Simulation summary

Formula; Symmetry; System; Theory; Remark; Result
am-SiO₂ with a surface OH concentration of 4.1 per nm²; -; "Hf atom (in C11H24HfN3; bonded to 3 N and 5 C, and to O of the surface) of reacted HfCp(NMe2)3 (turned into C11H24HfN3 (with H from the slab, on O)), adsorption density 0.69 nm⁻²"; PBEsol ΔSCF on r²SCAN+rVV10 geometries; "its lab check passed, but had no case like this; one small patch, and a learned potential made the glass; the surface is metastable, as it has a lower form; its calibration, in a metal, may not carry over; other products may be lower; less sure for a transition metal in a compound"; binding energy E_b of the hafnium 4f7/2 level with respect to the vacuum level of the surface without adsorbates (calibrated to one measured line) 20.86 eV
isolated slab of 2 cation layers cleaved from bulk Fm-3m fluorite CeO₂ parallel to (100); -; bare surfaces; r²SCAN+rVV10; "not checked against measurements; it may have no barrier to the lower form; only metastable; the k-mesh can miss a band edge"; "electron affinity (E_vac − bulk E_C), higher-E_vac face 4.47 eV; electron affinity from the bulk CBM at the surface with the lower vacuum level 4.43 eV"
gaseous [FeI2]2; -; -; ωB97M(2)//PBE0-D3(BJ); a ground state's spin is unsure; energy of the nonet relative to the singlet 15.5 kJ/mol
atomic O adsorbed on β-Si3N4(0001) with 6.0 OH and 6.0 NH per nm²; -; coverage 0.67 per nm²; r²SCAN+rVV10; "the surface is metastable, as it has a lower form; a bond of the surface opens"; "Q_Bader(adsorbate), net -1.03 e; E_vac(after adsorption) − E_vac(before adsorption) -0.25 eV; absolute Hirshfeld spin moment of the adsorbate 0.00 Bohr magnetons"
ZrN; Fm-3m; C migration by the interstitial mechanism, at rest C takes a site of N and pushes that atom out, under 1 bar each of CH4 and H2, as if the solution stayed dilute and no compound formed; RPBE + harmonic transition-state theory on rescaled r²SCAN geometries and vibrations; not checked against measurements; "log₁₀ of the permeability Φ (atoms m⁻¹ s⁻¹) at 100 °C -67.1; log₁₀ of the permeability Φ (atoms m⁻¹ s⁻¹) at 400 °C -24.8; log₁₀ of the permeability Φ (atoms m⁻¹ s⁻¹) at 800 °C -4.9"
perovskite polymorph of SrTiO₃; -; (111) film clamped to the lattice of SrMoO3, space group Cc, pseudocubic axes a ≤ b ≤ c, single domain at 0 K and fixed strain; PBEsol; "the same calculation in r2SCAN+rVV10 missed its lab check; functionals disagree over twofold along one direction; functionals give different space groups; the cell is polar, so this may be a frozen ferroelectric's response; omits the quantum motion that keeps real SrTiO3 non-polar"; "average total (electronic + ionic) dielectric constant 175; static dielectric constant ε_s normal to the film plane 119; zero-frequency relative permittivity along a 117; b-axis static k value 187; static permittivity ε_c 220"
t-Hf₀.₅Zr₀.₅O₂:Al (P42/nmc) with 6.25% Al on the cation sublattice and 1.56% charge-compensating V_O on the O sublattice; -; polar-phase (111) in-plane lattice, ε_∥ = -3%, this phase in its lowest-energy epitaxial orientation, single quasirandom Hf₁₅Zr₁₅Al₂O₆₃ supercell; r²SCAN+rVV10; "not checked against measurements; the tetragonal cell is distorted, and is tetragonal only on average"; average high-frequency dielectric constant ε_∞ 4.72
clean (0001) facet of Ru; -; "MoO2Cl2 adsorbed on a full inhibitor layer of acetic acid (bound by AcOH → C2H3O2* + ½ H2; 7.6 per nm²), less one molecule per cell,, lateral cell area: 1.57 nm²"; r²SCAN+rVV10; "not checked against measurements; the adsorbed precursor is ionized, so this holds only at about one per cell"; molecular ΔE_ads (negative for binding) -0.69 eV